ωB97M-V/SMD//B3LYP-D4 run on the second transition state in the aqueous cleavage of the Si-O bond of SiF3-OZr(OH)3 (a cluster model of a silicate of Zr) by HF with H3O⁺, 3 further explicit waters, etchant at 1 mol/L, its parts already together, associative path; at this point: H transfer finished: Wiberg bond order between the central Si and the leaving O = 0.66, IAO partial charge of the central Si = 2.05 e, IAO charge on the leaving O = -0.89 e
ωB97M-V/SMD//B3LYP-D4 run on intermediate species in Si–O bond rupture through attack of HF2⁻ on Si(OSiH3)(OH)2-OSiH3 (a molecular model of SiO2) in aqueous medium, no further explicit waters, etchant at 1 mol/L, associative path; at this point: adduct finished: Wiberg bond order between the central Si and the leaving O = 0.66, IAO partial charge of the central Si = 1.90 e, IAO charge on the leaving O = -1.03 e, WBI of the newly formed Si–F bond = 0.45
ωB97M-V/SMD//B3LYP-D4 run on the second intermediate in the aqueous cleavage of the Si-O bond of SiF3-OZr(OH)3 (a cluster model of a silicate of Zr) by HF2⁻, 3 further explicit waters, etchant at 1 mol/L, associative path; at this point: adduct finished: Wiberg bond order between the central Si and the leaving O = 0.66, IAO partial charge of the central Si = 2.05 e, IAO charge on the leaving O = -0.87 e
ωB97M-V/SMD//B3LYP-D4 run on first transition state in the aqueous cleavage of the Si-O bond of Si(OH)3-OH by F⁻, 6 further explicit waters, etchant at 1 mol/L, associative path; at this point: Si-F forms finished: Wiberg bond order between the central Si and the leaving O = 0.73, IAO partial charge of the central Si = 1.90 e, IAO charge on the leaving O = -0.92 e, Si-F WBO (bond being formed) = 0.21
ωB97M-V/SMD//B3LYP-D4 run on the first transition state in the aqueous cleavage of the Si-O bond of SiF3-OSn(OH)3 (a cluster model of a silicate of Sn) by water (helped by H3PO4), 3 further explicit waters, etchant at 1 mol/L, associative path; at this point: Si-O forms finished: Wiberg bond order between the central Si and the leaving O = 0.85, IAO partial charge of the central Si = 2.04 e, IAO charge on the leaving O = -1.04 e, Si-O WBO (bond being formed) = 0.22
ωB97M-V/SMD//B3LYP-D4 run on first transition state in the aqueous cleavage of the Si-O bond of Si(CF3)(OH)2-OSiH3 (a cluster model of a low-k film or a silane's monolayer) by H3PO4, 3 further explicit waters, etchant at 1 mol/L, associative path; at this point: Si-O forms finished: Wiberg bond order between the central Si and the leaving O = 0.71, IAO partial charge of the central Si = 1.75 e, IAO charge on the leaving O = -1.01 e, Si-O WBO (bond being formed) = 0.20
ωB97M-V/SMD//B3LYP-D4 run on the first transition state in the aqueous cleavage of the Si-O bond of Si(OH)F2-OH by H2PO4⁻, 3 further explicit waters, etchant at 1 mol/L, associative path; at this point: Si-O forms finished: Wiberg bond order between the central Si and the leaving O = 0.75, IAO partial charge of the central Si = 2.00 e, IAO charge on the leaving O = -0.91 e, Si-O WBO (bond being formed) = 0.22
ωB97M-V/SMD//B3LYP-D4 run on the first transition state in the aqueous cleavage of the Si-O bond of Si(OSiH3)2(OH)-OH (a cluster model of SiO2) by H2PO4⁻, 3 further explicit waters, etchant at 1 mol/L, associative path; at this point: Si-O forms finished: Wiberg bond order between the central Si and the leaving O = 0.77, IAO partial charge of the central Si = 1.88 e, IAO charge on the leaving O = -0.93 e, Si-O WBO (bond being formed) = 0.27
ωB97M-V/SMD//B3LYP-D4 run on second intermediate of Si–O bond scission in Si(OH)3–OSi(OH)2F (SiO2 cluster model) by aqueous HF together with H3O⁺, 3 further explicit waters, etchant at 1 mol/L, its parts already together, associative path; at this point: adduct finished: Wiberg bond order between the central Si and the leaving O = 0.34, IAO partial charge of the central Si = 1.96 e, IAO charge on the leaving O = -0.86 e, WBI of the newly formed Si–F bond = 0.55
ωB97M-V/SMD//B3LYP-D4 run on transition state 1 of aqueous Si-O bond cleavage in Si(OSiH3)(OH)2-OH, modelling SiO2, by HF2⁻ as the attacking anion with NH4⁺ as the cation, 3 further explicit waters, etchant at 1 mol/L, its parts already together, associative path; at this point: Si-F forms and H transfer finished: Wiberg bond order between the central Si and the leaving O = 0.70, IAO partial charge of the central Si = 1.91 e, IAO charge on the leaving O = -0.88 e, Si-F WBO (bond being formed) = 0.20
ωB97M-V/SMD//B3LYP-D4 run on the first transition state in the aqueous cleavage of the Si-O bond of Si(OH)3-OAs(OH)2 (a cluster model of arsenic-doped oxide) by H3PO4 with H3O⁺, 3 further explicit waters, etchant at 1 mol/L, its parts already together, associative path; at this point: Si-O forms and H transfer finished: Wiberg bond order between the central Si and the leaving O = 0.68, IAO partial charge of the central Si = 1.86 e, IAO charge on the leaving O = -0.96 e, Si-O WBO (bond being formed) = 0.40
ωB97M-V/SMD//B3LYP-D4 run on Int-2 in the acidic hydrolytic breaking of the silicon–oxygen bond of Si(OH)F2–OSiH3 (cluster model for SiO2) with aqueous H3O⁺, 1 further explicit water, etchant at 1 mol/L, associative path; at this point: adduct finished: Wiberg bond order between the central Si and the leaving O = 0.41, IAO partial charge of the central Si = 2.03 e, IAO charge on the leaving O = -0.80 e